First-principles data

Al2In5Sb7 (P1, no. 1), v_In^{0} (site 3 of 5), 42-atom cell / r²SCAN / net spin magnetisation per cell 0.968 Bohr magnetons / largest atomic spin magnetic moment 0.289 Bohr magnetons
AuBBa2Pd6 (R-3m, no. 166), Pd_Au^{0}, 40-atom cell / r2SCAN+rVV10+SOC / electronic density of states near the Fermi level (within about 0.4 eV) 0.272 states/eV per atom
Al3Cu2NiY3 (P-62m, no. 189), (10-10)-oriented surface, 18.0 Å film / GGA-PBEsol / electronic density of states near the Fermi level (within about 0.2 eV) 0.851 states/eV per atom
Ga3Sc4Si (Pmm2, no. 25), In_Si, 1 in 4 / r²SCAN / substitutional energy 1.14 eV
Ni2Ge (dinickel germanide) (P6_3/mmc, no. 194), As_Ni (11-fold site), 1 in 24 / HSEsol / electronic density of states near the Fermi level (within about 0.4 eV) 0.306 states/eV per atom
Pd9TaZn2 (P4/mmm, no. 123), v_Pd^{0} (site 1 of 4), 48-atom cell, from the pure elements / BEEF-vdW (remark: doubtful: it includes the strain energy of another functional's geometry) / energy of formation 1.49 eV
BaY2O2 (I4/mmm), (100) surface, 7.9 Å film / v2-sregTM / electronic density of states near the Fermi level (within about 0.2 eV) 0.810 states/eV per atom
Mn5Nb4Zr (P4/mmm, no. 123), (110)-oriented surface, 6.5 Å film / r²SCAN / electronic density of states near the Fermi level (within about 0.2 eV) 0.713 states/eV per atom / spin polarization around the Fermi energy -9.86 % / largest atomic spin magnetic moment 3.121 Bohr magnetons
Hf2NbSi8Ti (C222, no. 21), Sc_Hf, 1 in 8 / GGA-PBEsol / electronic density of states near the Fermi level (within about 0.4 eV) 0.284 states/eV per atom
Pb4S3Se3Sn2 (Pmm2, no. 25), v_Pb^{0} (site 2 of 4), 24-atom cell, from the pure elements / DFT-LDA / energy of formation 1.81 eV
Al11Hf5 (P4mm, no. 99), H_i^{0}, 32-atom cell / HSE / electronic density of states near the Fermi level (within about 0.4 eV) 0.271 states/eV per atom
Nb2PdS4 (P-1) / GGA-PBEsol / average volume per atom 16.9 Å³ per atom